DFT results

| compound | symmetry | system | method | remark | E_f [eV] |
|---|---|---|---|---|---|
| Sr2ZrSnO6 | I4/m | neutral Sr vacancy, 30-atom cell, from the pure elements | MACE-MPA-0 (machine-learned potential) | - | 8.00 |
| Al₉NbTa₂ | C2/m | neutral vacant Ta site (Va_Ta), 24-site supercell, all Δμ = 0 relative to the elemental phases | DFT (PBE) | doubtful: it includes the strain energy of another functional's geometry | 1.78 |
| WTiCAl | R3m | neutral vacant C site (Va_C), 28-site supercell, all Δμ = 0 relative to the elemental phases | DFT (PBE) | - | 2.03 |
| TiHf₄N₅ | I4/mmm | neutral vacant Hf site (Va_Hf) (site 2 of 2), 50-site supercell, all Δμ = 0 relative to the elemental phases | DFT (PBEsol) | doubtful | 2.63 |